{"compound": "MoAl2", "space_group": "Fm-3m", "method": "PBEsol", "remark": "doubtful", "total magnetic moment per atom [μB/atom]": 0.20}
{"compound": "InMnF4", "space_group": "P-43m, #215", "method": "PBE", "remark": "not the ground state", "total magnetic moment per atom [μB/atom]": 0.69}